DFT results

PBEsol on rescaled r2SCAN geometries predicts that a free-standing 2.15 nm diameter [110] nanowire of Ir (Fm-3m) (69 atoms per repeat) (remark: not checked against measurements) has an energy ΔE above the bulk crystalline phase (T = 0 K) of 0.510 eV/atom and a surface excess energy based on nominal area at 0 K of 3.10 J/m2.

r2SCAN+rVV10//rev-vdW-DF2 predicts that the reaction H2O* + O* → 2 OH* on Si-terminated Mo3Si(110) precovered with 11.8 O per nm² (lateral cell area: 1.35 nm²) (remark: the same calculation in rev-vdW-DF2 missed its lab check on clean surfaces' barriers; the surface itself rearranges; the layer has a lower arrangement that the search missed; the layer rearranges into a higher form than its reference, and a lower one may exist; the top lies below the separated reactants or products) has a reverse Ea relative to isolated adsorbed products of 0.81 eV.

optB88-vdW//rev-vdW-DF2 gives a Co(CO)3(NO) adsorbate on Si-terminated CoSi2(111) bearing 5.4 I atoms nm⁻² (lateral cell area: 1.12 nm²) (remark: the same calculation in rev-vdW-DF2 missed its lab check on clean surfaces) a binding energy to the surface (negative if bound) of -0.44 eV and a change in adsorption energy relative to the clean surface (positive = weaker binding) of 0.07 eV.

TASK predicts that a near-interface V_Si at SiO2/relaxed Si0.75Ge0.25(001) (1.2 Å into the Si0.75Ge0.25 from interface 1, at a site bonded to 1 Ge + 1 O + 2 Si) (remark: one site in one model; includes a wider rearrangement of the stack; its rebonding leaves an atom further out short of a bond; not converged with the cell's size; the same calculation in HSE06 missed its lab check) has a (0/-1) charge transition level above the VBM of Si0.75Ge0.25 of 0.51 eV and a (-1/-2) charge transition level above the VBM of Si0.75Ge0.25 of 0.94 eV.